Mn₃O₄ (space group I4₁/amd, #141), element: Mn by PBEsol+U+V => mean U by linear response 6.86 eV, mean V to the ligands by linear response 0.97 eV, d share of the valence-band top by PBEsol+U+V 27 %
CrSO₄F (space group I4̄, #82), element: Cr by PBEsol+U+V => mean U by linear response 6.92 eV, mean V to the ligands by linear response 1.51 eV, d share of the valence-band top by PBEsol+U+V 5 %
VMo3O6 (space group R3), element: Mo by PBEsol+U+V => mean U by linear response 4.55 eV, mean V to the ligands by linear response 0.95 eV, d share of the valence-band top by PBEsol+U+V 64 %
MnBeSiO₄ (space group I4̄, #82), element: Mn by PBEsol+U+V => mean U by linear response 6.33 eV, mean V to the ligands by linear response 0.99 eV, d share of the valence-band top by PBEsol+U+V 24 %